Within HSE, tetragonal Sr₂AlO₄ (I4/mmm) (remark: doubtful: the average over energy may be far from the value at the Fermi level itself, and can even change the other way) is found to have an electronic DOS in a window of about ±0.2 eV centered on the Fermi energy of 0.666 states/eV per atom.
Within LDA, rhombohedral Hf₃W₂ (R3̄m) is found to have an electronic DOS in a window of about ±0.2 eV centered on the Fermi energy of 0.903 states/eV per atom.
tetragonal SrPbP (P4/nmm) (external pressure of 3 GPa) was studied in GGA-PBEsol, where its electronic DOS in a window of about ±0.2 eV centered on the Fermi energy equals 0.249 states/eV per atom.
Within r²SCAN, tetragonal Al₈Ga (I4/mmm) is found to have an electronic DOS in a window of about ±0.2 eV centered on the Fermi energy of 0.379 states/eV per atom.
Within GGA-PBEsol, W2B (I4/mcm) (+1.5% biaxial strain in the (110) plane) is found to have an electronic DOS in a window of about ±0.2 eV centered on the Fermi energy of 0.569 states/eV per atom, an energy relative to the unstrained structure of 10.19 meV/atom and a direction-averaged in-plane stress σip (positive for tension) of 8.901 GPa.
Within r²SCAN, orthorhombic AlTaPt₂ (Pmm2) (cell parameters taken from MgTaPt₂) is found to have an electronic DOS in a window of about ±0.2 eV centered on the Fermi energy of 0.414 states/eV per atom, an average Fermi velocity of 5.036 10⁵ m/s, an orientationally averaged unscreened plasma frequency of 4.460 eV and a direction-averaged ρλ of 14.84 10⁻¹⁶ Ω m².
Ba2Cd3Ag (R-3m) was studied in HSE, where its electronic DOS in a window of about ±0.2 eV centered on the Fermi energy equals 0.746 states/eV per atom.
orthorhombic Sn₂Si₂CGe₃ (Amm2) (external pressure of 6 GPa) was studied in HSE, where its electronic DOS in a window of about ±0.2 eV centered on the Fermi energy equals 0.072 states/eV per atom.
Within HSE, orthorhombic Ti₃Nb₂Zn (Cmmm) (cell parameters taken from Ti₃Mo₂Zn) is found to have an electronic DOS in a window of about ±0.2 eV centered on the Fermi energy of 0.971 states/eV per atom.
TaCu2In (Fm-3m) (+3% biaxial strain in the (110) plane, other dimensions held) was studied in r²SCAN, where its electronic DOS in a window of about ±0.2 eV centered on the Fermi energy equals 0.460 states/eV per atom, its average Fermi velocity equals 3.823 10⁵ m/s, its energy relative to the unstrained structure equals 27.71 meV/atom and its direction-averaged in-plane stress σip (positive for tension) equals 9.022 GPa.
orthorhombic TiZrGe (Pmm2) was studied in WC, where its electronic DOS in a window of about ±0.2 eV centered on the Fermi energy equals 0.832 states/eV per atom.
hexagonal molybdenum (P6/mmm) was studied in GGA-PBEsol, where its electronic DOS in a window of about ±0.2 eV centered on the Fermi energy equals 1.312 states/eV per atom and its average Fermi velocity equals 4.200 10⁵ m/s.